Formula & Space group & System & Theory & Remark & Result \\
\hline
α-cristobalite SiO$_2$(101) with 4.9 Si-CH$_3$ per nm² & - & etch step (*O)3Si(CH3) + HF(g) + HF(g) → (*O)3SiF + CH4(g) + HF(g) (HF replacing CH3, with a second HF as the proton's relay), 1.63 nm² slab model & HSE06-D3(BJ)//r2SCAN+rVV10 with a CCSD(T) cluster correction & not checked against measurements & pre-reaction coadsorption energy of the two molecules (negative values indicate binding) -0.76 eV; net energy change from isolated reactants to isolated products -1.62 eV; reaction energy ΔE$_r$ (free reactants to adsorbed products, desorption excluded) -1.98 eV; energy to remove the two co-adsorbed product molecules to the gas phase 0.36 eV \\
amorphous Ga-Zn mixed oxide with a molar Ga-to-Zn ratio of 5:1 & - & Ga atom (bonded to 4 O at 1.84 Å), melt-quench model no. 5, without defects & LAK on r2SCAN geometries & such values missed their lab check; a learned potential made the glass & ⁷¹Ga C_Q -19.2 MHz \\
a-InGaZnO$_4$ with 6.9 surface OH sites per nm² & - & band of the Ga-O stretch of O bonded to Ga and Si (one mode per cell) at the reacting site before the step O-H* + O-SiH2(NEt2)* → (O)2SiH2* + HNEt2 (earlier: SiH2(NEt2)2 binds at O-H and loses NEt2 as HNEt2), A$_{cell}$ = 1.2 nm² & rev-vdW-DF2 & such values missed their lab check in r2SCAN+rVV10; one small patch, and a learned potential made the glass & harmonic frequency 567 cm⁻¹ \\
alpha-Al$_2$O$_3$ & - & H$_{\mathrm{i}}$, defect charge of +1 & r2SCAN + T-matrix & not checked against measurements; the defect's scattering is probably a little low; a charged defect's resonance can depend on the cell's size & first (lowest) phonon-scattering resonance frequency, from phase shifts, whether sharp or broad 9.1 THz \\
single Nb atom adsorbed on Ir(100) & - & - & r2SCAN+rVV10 & - & energy change on exchange with a top-layer atom 0.057 eV \\
neutral complex [MoO(C$_3$H$_2$O$_4$)(H$_2$O)$_3$] in water & - & distorted octahedral, singlet, ligand bound by 2 carboxyl O; ligand, in any protonation state: malonate & B3LYP-D4/C-PCM with no outer waters & - & O–H bond length of the H with the most positive partial charge 0.972 Å; vibrational zero-point energy 347.3 kJ mol⁻¹; co-ordination number of the molybdenum centre 6 \\
originally adsorbate-free Ge(100) with buckled dimer rows in p(2×2) order, with 0.8 S nm⁻² added by adsorption & - & A = 1.28 nm² per surface cell & HSE06//r2SCAN+rVV10 & r2SCAN+rVV10 missed its lab check on level shifts & highest occupied state of the slab's upper half relative to the vacuum level -5.36 eV; LUMO energy of the top half of the slab with respect to the vacuum level -4.53 eV \\
reaction Ni(Me-amd)2* → Ni(CH3NC(CH3)NCH2)(Me-amd)* + H* on Ni/Si-terminated NiSi(111) precovered with 2.6 Si per nm² & - & 1.54 nm² cell, Me-amd: N,N'-dimethylacetamidinate & optB88-vdW//rev-vdW-DF2 & the same calculation in rev-vdW-DF2 missed its lab check on clean surfaces' barriers; the saddle has no imaginary mode on a rigid slab; DFT didn't follow the whole path & transition-state energy referenced to the vapour-phase reactant -1.45 eV \\
amorphous In-Ga-Zn oxide (In:Ga:Zn = 1:3:2) & - & O atom (bonded to 1 In, 1 Ga and 2 Zn; 2.64 Å from the defect) at an O vacancy (charge +2; the missing O was bonded to 1 In, 2 Ga and 1 Zn; nearest metals In at 2.0 Å, Ga at 2.3 Å, Zn at 2.4 Å, Ga at 2.4 Å and In at 2.7 Å) & r²SCAN & such values missed their lab check; a learned potential made the glass; includes a lasting rearrangement of the glass & ¹⁷O quadrupolar coupling constant C_Q 2.71 MHz; electric field gradient asymmetry parameter 0.49 \\
the reaction SiH2CH3* → CH3* + SiH2* on Pt(111) & - & - & optB88-vdW//rev-vdW-DF2 & not checked against measurements & reaction energy at infinite separation of the adsorbed species -0.46 eV \\
(100)-oriented Si$_{0.5}$Ge$_{0.5}$ with every surface dimer passivated as Si–OH and Ge–H, on alternate sides of the dimer row & - & etch step (*Ge)(*GeH)(*Si)Si(OH) + HF(g) + H2O(g) → (*GeH)(*Si)SiF(OH) + *GeH + H2O(g) (HF breaking the Si-Ge back bond, with H2O as the proton's relay), initial coordination shell of Si: O at 1.66 Å, Si at 2.36 Å, two Ge at 2.39 and 2.47 Å, rupture of the 2.39 Å bond, supercell area 1.22 nm² & transition-state theory on RPBE//r2SCAN+rVV10 & r2SCAN+rVV10 missed its lab check on barriers; one random arrangement of the alloy & log10 k (k in s⁻¹, reaction from the adsorbed state, 25 °C) -20.3 \\
Al$_3$Nb & No. 139 & Co$_{\mathrm{Al}}$, energetically preferred site among the inequivalent ones & RPBE on r2SCAN geometries & not checked against measurements & Co impurity formation energy, referenced to bulk Co and bulk Al 1.02 eV \\
bare Si(001) slab with the (2×1) reconstruction & - & band of the symmetric stretch of H bonded to two Si (one mode per cell) at the reacting site after the step Si2H6(g) → Si2H5* + H* (at the two atoms of one dimer (bare Si and bare Si)), A$_{cell}$ = 2.4 nm² & r2SCAN+rVV10 & not checked against measurements; the product may have lower forms & infrared intensity per cell for polarization perpendicular to the surface 13 km/mol \\
gas-phase ligand exchange Ti(N(CH3)2)2Cl2 + SiH2Cl2 → Ti(N(CH3)2)Cl3 + SiH2ClN(CH3)2 & - & - & PW6B95-D3(BJ)//ωB97X-D3(BJ) & not checked against measurements; a lower saddle may exist & singlet TS enthalpy at 298 K with respect to the isolated reactants (step 2 of 2) 5.9 kJ mol⁻¹ \\
N migration in bulk Mo & - & - & GGA-PBEsol & the same calculation in r2SCAN missed its lab check & activation energy for interstitial N migration 0.79 eV \\
interstitial H near the interface of Al2O3 on In-terminated InAs(001) & - & 2.0 Å into the InAs from interface 2, the lower cation-terminated (001) face of InAs against Al2O3, bonded to 1 As at charge +1, bonded to 1 In at charge -1 & HSE06 & one site in one model; one charge is only metastable; includes a wider rearrangement of the stack; not converged with the cell's size; this method missed its lab check; includes rebonding & ε$_{vert}$(0→+1) − E$_{VBM}$(InAs) 0.58 eV; lattice relaxation energy following the vertical 0 → +1 transition 0.98 eV; configuration-coordinate difference ΔQ between the +1 and 0 charge states 12.5 amu^½ Å \\
monoclinic HfO$_2$ & No. 14 & As$_{\mathrm{O}}$, O_3c site, defect charge +1, As relaxed to an interstitial-like position next to the vacated site & HSE06 & - & shortest As–O distance among the neighbors of As and of its initial site 1.97 Å; As–O bond-stretching force constant (closest O atom among the neighbours of As and of its original site) 7.4 eV/Å²; d(As–O) for the 2nd closest O neighboring As or its starting site 2.49 Å; As–O stretching force constant for the 2nd nearest O atom among the neighbors of As and of its initial site 0.7 eV/Å²; shortest As–Hf distance among the neighbors of As and of its initial site 2.50 Å; As–Hf bond-stretching force constant (closest Hf atom among the neighbours of As and of its original site) 12.0 eV/Å² \\
ZnMgO$_2$ & No. 26 & Al$_{\mathrm{i}}$, ordered alloy & HSE06 & this charge state isn't settled & nearest-neighbour Al–O distance, charge state +3 1.76 Å; nearest-neighbour Al–O distance, charge state +1 1.82 Å \\
the reaction CH3N(CH)CH2* → CH3N(CH)CH* + H* on Al/Ru-terminated RuAl(110) & - & - & harmonic transition-state theory on r2SCAN+rVV10//rev-vdW-DF2 & the same calculation in rev-vdW-DF2 missed its lab check on barriers; the slab's lower magnetic state isn't used & log10 of the forward rate coefficient in s⁻¹ at 200 °C 12.8; log10 of the forward rate coefficient in s⁻¹ at 300 °C 12.7; log10 of the forward rate coefficient in s⁻¹ at 400 °C 12.7; log10(k$_{rev}$/s⁻¹) at 300 °C, per site at unit coverages 6.3 \\
surface reaction RhCl(CO)$_2$(ads) + Al(ads) → Rh(CO)$_2$(ads) + AlCl(ads) on Rh(211) bearing 5.6 preadsorbed Al per nm² & - & lateral cell area: 1.07 nm² & optB88-vdW//rev-vdW-DF2 & the same calculation in rev-vdW-DF2 missed its lab check on clean surfaces' barriers & TS energy shift, covered minus clean surface, gas-referenced 0.81 eV \\
amorphous In-Zn oxide (In:Zn = 1:2) & - & O atom (of those within 4 Å) whose 1s level changes most at an O vacancy (charge +2) & HSE06 ΔSCF on r2SCAN geometries & not checked against measurements; a learned potential made the glass; without the cell's charged background, about 0.2 eV higher per unit of positive charge; some sites aren't minima in HSE06; some sites include a lasting rearrangement of the glass & O 1s core-level shift (CLS) averaged over the 5 sites with 4 Zn as bonded neighbours and referenced to the mean O binding energy in the defect-free film 0.55 eV \\
wurtzite GaN & No. 186 & Sc$_{\mathrm{Ga}}$–F$_{\mathrm{i}}$ complex, charge 0, spin 1/2, about Cs symmetry, nucleus: Sc with 1 F at 1.94 Å and 4 N at 2.04 to 2.46 Å, part of the defect, 3.12 Å from the atom with the most spin & r2SCAN on HSE06 geometries & transition-metal guests' couplings missed their lab check; this charge is never the stable one & ⁴⁵Sc isotropic hfc constant -9.34 MHz; axial ⁴⁵Sc HFC parameter b (A$_∥$ = A$_{iso}$ + 2b) 0.60 MHz \\
YF$_3$(010) slab with one more YF$_3$ unit & - & reaction Y* + 3 F* + Hacac(g) → YF2(acac)(g) + HF(g) at the added Y atom (originally bonded to 6 F), A = 1.66 nm² per surface cell & r2SCAN+rVV10 & this method missed its lab check on which materials etch & overall reaction energy per atom removed 2.67 eV \\
AlAs & No. 216 & cleavage along the (111) plane, cleavage between adjacent Al and As planes spaced 2.46 Å apart & r²SCAN & may depend on the slab's thickness & largest local moment μ$_{max}$ in the unrelaxed, widely separated halves 0.34 μ_B \\
pristine InP(110) & - & Mo atom (bonded to 2 O and 2 Cl, and to P of the surface) of intact adsorbed MoO2Cl2, adsorbate coverage of 0.68 per nm² & r2SCAN ΔSCF on r2SCAN+rVV10 geometries & its lab check passed, but had no case like this; its calibration, in a metal, may not carry over; less sure, as electrons probably drifted into a level that the hole pulls down; functionals disagree widely; less sure for a transition metal in a compound & Mo 3d5/2 BE (vs. E$_{vac}$ of the adsorbate-free surface, one-point calibration to experiment) 236.31 eV \\
Ta(NH$_2$)$_2$Br$_3$ + NH$_3$ → Ta(NH$_2$)$_3$Br$_2$ + HBr (gas-phase protonolysis) & - & - & ωB97X-D3(BJ) & - & d(Ta–N) of the new bond in the first product 1.99 Å; MBO of the newly formed Ta–N bond in product 1 1.22; Hirshfeld atomic charge of tantalum in product 1 0.68 e; length of the new hydrogen–bromine bond in the second reaction product 1.42 Å; Mayer bond order between the newly bonded H and Br atoms in the second product 0.99 \\
RuSi & No. 221 & vacancy-mediated migration of nickel, Si sublattice, paired with V_Si, rich limits at the elemental references or the onset of spontaneous vacancy formation, other compounds not considered & optB86b-vdW on r2SCAN geometries & the same calculation in r2SCAN missed its lab check; may not be converged with the cell's size; diffusion in real samples may be far faster & E$_a$ for diffusion, equilibrium c$_v$, Ru-rich 2.81 eV; E$_a$ for diffusion, equilibrium c$_v$, Si-rich 3.42 eV \\
c-BAs & - & Cr$_{\mathrm{B}}$, spin magnetic moments of 3 and 4 μB in charge states 0 and -1, respectively & HSE06 & - & E(-/0) - E$_{VBM}$ 1.12 eV; E$_{CBM}$ - E(-/0) 0.70 eV \\
aqueous oxidation of the Si-Si bond of Si(OH)-Si at a corner of a ten-atom cage cut from silicon and capped with H, as on a (111) face (a cluster model of silicon) by H2O2 with F⁻ & - & stepwise oxidation by 1 molar preassociated etchant with 3 added explicit waters & ωB97M-V/SMD//B3LYP-D4 & this method missed its lab check & G$_{rel}$ of the reactant complex (RC) at 25 °C, with the infinitely separated reactants set to zero 8.8 kJ mol⁻¹; ΔG$_{IM}$ relative to the sum of the isolated reactants (adduct intermediate, T = 25 °C) 54.1 kJ mol⁻¹; Gibbs free energy of TS2 (Si–O formation, Si–Si and O–O cleavage, H transfer) relative to the separated reactants at 25 °C 74.3 kJ mol⁻¹; free energy of the product complex with respect to the isolated reactants at 25 °C -489.8 kJ mol⁻¹ \\
ZrSiO$_4$ & No. 141 & Y$_{\mathrm{Zr}}$, spin magnetic moments of 1 and 0 μB in charge states 0 and -1, respectively & HSE06 + one-dimensional multiphonon theory & the carrier changes its orbital on the way; depends on the cell's size; from an extrapolated curve; other routes probably dominate; near or past the s-wave limit, so it only shows fast capture; such values missed their lab check badly, and real capture can be far faster & direct multiphonon hole capture cross-section at 300 K, charge state -1 5.7e-15 cm²; direct multiphonon hole capture cross-section at 450 K, charge state -1 1.2e-14 cm²; hole capture coefficient C$_p$ at 300 K by direct multiphonon capture, initial charge state -1 3.4e-08 cm³/s; apparent activation energy E$_σ$ for hole capture at charge -1, from the cross-section near 300 K 0.06 eV \\
first intermediate in the aqueous cleavage of the Si-N bond of Si(OSiH3)2(NH2)-NHSiH3 (a cluster model of silicon oxynitride) by H2F3⁻ & - & 3 further explicit waters, etchant at 1 mol/L, associative path; at this point: adduct & ωB97M-V/SMD//B3LYP-D4 & - & Si-N Wiberg bond order (bond to the leaving group) 0.76; partial charge on the central Si from IAO population analysis 1.83 e; net atomic charge of the leaving N from IAO population analysis -1.17 e; Wiberg index of the Si–F bond just formed 0.46 \\
gas-phase dissociative ionization e⁻ + Ga(NMe2) → Ga + NMe2⁺ (rearranged) + 2 e⁻ & - & - & r2SCAN-D4//ωB97X-D3(BJ) & not checked against measurements & minimum energy thermochemically required for the reaction at 0 K 8.97 eV \\